Simulation summary

[HSE06 ΔSCF on r²SCAN+rVV10 geometries] pristine am-InGaZnO4 surface, surface Ga atom (bonded to 3 O, and to N of the adsorbate; 1.8 Å below the adsorbate-free surface's top heavy atom) beside reacted Ta(NMe2)5 (split into C8H24N4Ta (on Ga and O) and C2H6N (on Ga)), areal coverage of 0.86 per square nanometer (remark: its lab check passed, but had no case like this; one small patch, and a learned potential made the glass; its calibration, in a metal, may not carry over; other products may be lower): gallium 2p3/2 ionisation energy referred to the adsorbate-free surface's vacuum level after calibration against a single measured line = 1122.83 eV